Simulation summary

Formula; Symmetry; System; Method; Bulk elastic modulus [GPa]
LaCdPS; #166; fixed LaZnPS cell; r²SCAN; 85
MnGeCl4; #12; -; LDA; 27
NaSr3Pd; I4mm; -; HSE; 14
Ba2Au4InSi3; #115; -; GGA-PBEsol; 86